indium zinc oxide (amorphous, 1 In per 3 Zn), Zn atom (bonded to 4 O at 1.92 to 2.03 Å) (the lower in coupling of 2 such), non-defective cell, melt-quench realization 3
functional: r2SCAN with semicore states
remark: such values missed their lab check; a learned potential made the glass
⁶⁷Zn quadrupolar coupling constant C_Q: 22.2 MHz